Computed values

SnGe3O8 (space group C2) was studied in HSE06@PBE, where its theoretical direct gap E_g,dir equals 4.589 eV.